Computed values

Boltzmann equation in the hybrid HSE06 predicts that TiOS [I4/m] (temperature: 300) has a mean phonon thermal conductivity at 300 K from Boltzmann transport with the HSE06 hybrid functional of 3.27 W m⁻¹ K⁻¹, a κL along the lowest-κ direction at 300 K (HSE06, BTE) of 2.43 W m⁻¹ K⁻¹, a ratio of largest to smallest principal lattice thermal conductivity at 300 K from the phonon Boltzmann equation at the HSE06 level of 2.04, a mean frequency-normalised phonon linewidth at 300 K from HSE06 Boltzmann transport of 5.70 % and a κC/(κP + κC) at 300 K (phonon BTE, HSE06) of 17.00 %.
Boltzmann equation in the hybrid HSE06 gives AcZnAsO [P4/nmm] (temperature: 300) a mean phonon thermal conductivity at 300 K from Boltzmann transport with the HSE06 hybrid functional of 6.12 W m⁻¹ K⁻¹, a κL along the lowest-κL direction (HSE06, 300 K) of 2.44 W m⁻¹ K⁻¹, a κL,max/κL,min (HSE06, 300 K) of 3.3, a mean phonon Γ/ω (HSE06, 300 K) of 1.6 % and a κC/(κP + κC) at 300 K (phonon BTE, HSE06) of 1.49 %.